Simulation summary

crystal	space group	theory	mean density of states in a window of roughly ±0.2 eV centred on E_F [states/eV per atom]	average Fermi velocity [10⁵ m/s]
SrPtSb	P6̄m2	DFT-LDA	0.476	6.226